1. HfSnO4 [Cmmm], Er on Hf's site, in the growth that favours it most: r2SCAN with HSE06 band edges (remark: further charges may be stable) formation energy with Fermi level in mid gap 0.81 eV
2. rutile germanium(IV) oxide [P42/mnm, no. 136], Ge self-interstitial, under the most favorable growth conditions for the defect: r2SCAN with HSE06 band edges (remark: further charges may be stable) formation energy with Fermi level in mid gap 2.66 eV
3. potassium germanyl phosphate [Pna21, no. 33], substitutional Cl on the O site, 4a site (0.23, 0.55, 0.69), most favorable growth conditions for the defect: r2SCAN with HSE06 band edges (remark: further charges may be stable) formation energy with Fermi level in mid gap 1.22 eV
4. Au3ScO6 [P-1], Cr on Sc's site, in equilibrium with the phases into which the crystal would decompose: r2SCAN with HSE06 band edges formation energy with Fermi level in mid gap 0.93 eV
5. cotunnite hafnium(IV) oxide [Pnma, no. 62], substitutional Zr on the Hf site, under the most favorable growth conditions for the defect: r2SCAN with HSE06 band edges (remark: further charges may be stable) formation energy with Fermi level in mid gap 0.39 eV
6. CaP4O11 [Cmce, no. 64], substitutional N on the O site, 16g site at (0.1, 0.01, 0.27), under growth conditions most favorable to the defect: r2SCAN with HSE06 band edges formation energy with Fermi level in mid gap 1.30 eV
7. CuNbO3 [P21/c], Cl on O's site, site 4e at 0.25 0.62 0.01, in the growth that favours it most: r2SCAN with HSE06 band edges (remark: further charges may be stable) formation energy with Fermi level in mid gap 1.65 eV
8. Li4UO5 [I4/m, no. 87], substitutional Co on the U site, under the most favorable growth conditions for the defect: r2SCAN with HSE06 band edges formation energy with Fermi level in mid gap 2.26 eV
9. Bi6HfO8(PO4)2 [C2, no. 5], Hf on the Bi site, growth environment most conducive to this defect, lattice site 4c (0.17, 0.5, 0.68): r2SCAN with HSE06 band edges (remark: further charges may be stable) formation energy with Fermi level in mid gap 0.66 eV
10. MgGa4O7 [C2/c, no. 15], substitutional Mn on the Mg site, under the most favorable growth conditions for the defect: r2SCAN with HSE06 band edges formation energy with Fermi level in mid gap -0.47 eV
11. beta-dimagnesium diphosphate [C2/m, no. 12], substitutional N on the O site, growth environment most conducive to this defect, lattice site 2c (0, 0, 0.5): r2SCAN with HSE06 band edges (remark: further charges may be stable) formation energy with Fermi level in mid gap 0.97 eV
12. MgGa2GeN4 [I-42m, no. 121], substitutional Al on the Ge site, under the most favorable growth conditions for the defect: r2SCAN with HSE06 band edges formation energy with Fermi level in mid gap 0.96 eV
13. CaGeO3 [I41/a], interstitial Ge, in the growth that favours it most: r2SCAN with HSE06 band edges formation energy with Fermi level in mid gap 2.78 eV
14. Ag2VO2(AsO4) [P-1], Mo on V's site, in the growth that favours it most: r2SCAN with HSE06 band edges (remark: further charges may be stable) formation energy with Fermi level in mid gap 0.21 eV
15. BaY2O4 [Pnma], interstitial H, in the growth that favours it most: r2SCAN with HSE06 band edges formation energy with Fermi level in mid gap 0.53 eV
16. Ti3O3N2 [Cm, no. 8], substitutional S on the N site, Wyckoff position 2a at (0.82, 0, 0.06), chemical potentials set by the host's decomposition phases: r2SCAN with HSE06 band edges (remark: further charges may be stable) formation energy with Fermi level in mid gap 0.49 eV
17. CaTiTeO6 [P312, no. 149], Te on the Ti site, under the most favorable growth conditions for the defect: r2SCAN with HSE06 band edges (remark: further charges may be stable) formation energy with Fermi level in mid gap -0.19 eV
18. Hf7ZrO16 [P1, no. 1], Hf on the Zr site, under the most favorable growth conditions for the defect: r2SCAN with HSE06 band edges (remark: further charges may be stable) formation energy with Fermi level in mid gap 0.01 eV
19. Ca5Ga6O14 [Cmc21, no. 36], substitutional Mg on the Ga site, 8b position, fractional coordinates 0.24, 0.1, 0.27, optimal growth conditions for forming the defect: r2SCAN with HSE06 band edges formation energy with Fermi level in mid gap 0.91 eV
20. orthorhombic Ba2SiO4 [Pnma], interstitial Si, in the growth that favours it most: r2SCAN with HSE06 band edges formation energy with Fermi level in mid gap 3.46 eV
21. indium trifluoride [R-3c, no. 167], substitutional Mg on the In site, under the most favorable growth conditions for the defect: r2SCAN with HSE06 band edges (remark: further charges may be stable) formation energy with Fermi level in mid gap 0.87 eV
22. SnGeO4 [I41md, no. 109], substitutional Sb on the Sn site, under the most favorable growth conditions for the defect: r2SCAN with HSE06 band edges (remark: further charges may be stable) formation energy with Fermi level in mid gap -1.19 eV
23. orthorhombic trizirconium tetranitride, substitutional vanadium on the Zr site, 4c position, (x, y, z) = (0.07, 0.25, 0.12), μ_i fixed by equilibrium with the crystal's decomposition products: r2SCAN with HSE06 band edges formation energy with Fermi level in mid gap 0.85 eV
24. Zn3BeS4 [I-42m, no. 121], Zn self-interstitial, under the most favorable growth conditions for the defect: r2SCAN with HSE06 band edges (remark: further charges may be stable) formation energy with Fermi level in mid gap 2.54 eV
25. Ag2InAlO4 [P-3m1, no. 164], In on the Al site, chemical potentials set by the host's decomposition products: r2SCAN with HSE06 band edges (remark: Its formation energy is below zero at every Fermi level, so either the crystal takes up this defect in bulk, or a competing phase that would limit it isn't listed) formation energy with Fermi level in mid gap -0.81 eV
26. hafnium zirconate [P21, no. 4], Hf on the Zr site, under the most favorable growth conditions for the defect: r2SCAN with HSE06 band edges (remark: further charges may be stable) formation energy with Fermi level in mid gap 0.01 eV
27. MgAl2TiO6 [R3], Nb on Ti's site, in the growth that favours it most: r2SCAN with HSE06 band edges (remark: further charges may be stable) formation energy with Fermi level in mid gap -0.51 eV
28. Ca2HfO4 [Pbam, no. 55], substitutional vanadium on the Hf site, under the most favorable growth conditions for the defect: r2SCAN with HSE06 band edges formation energy with Fermi level in mid gap 0.49 eV
29. B2CS [I-42d, no. 122], B self-interstitial, under the most favorable growth conditions for the defect: r2SCAN with HSE06 band edges (remark: further charges may be stable) formation energy with Fermi level in mid gap 5.24 eV
30. Ba4O3 [P-43m, no. 215], substitutional S on the O site, under the most favorable growth conditions for the defect: r2SCAN+rVV10 with HSE06 band edges formation energy with Fermi level in mid gap 0.78 eV
31. Sn7GeO16 [Immm, no. 71], substitutional Cl on the O site, position 8l, fractional coordinates 0, 0.19, 0.38, optimal growth conditions for incorporating the defect: r2SCAN with HSE06 band edges (remark: further charges may be stable) formation energy with Fermi level in mid gap 1.04 eV
32. Bi7Nb3O18 [P1, no. 1], substitutional Pb on the Bi site, 1a site (0.91, 0.71, 0.41), most favorable growth conditions for the defect: r2SCAN with HSE06 band edges formation energy with Fermi level in mid gap 0.19 eV